DFT results

CoNi₂Ga₆(10-10) surface (P-3m1), slab thickness = 3.5 Å by PBEsol -> work function 4.24 eV
TaSn₄Se₁₀ (P-3m1), neutral missing Se atom (site 5 of 5), 45-atom supercell by r²SCAN+D3(BJ) -> mean outward relaxation of the nearest neighbours around the defect 0.046 Å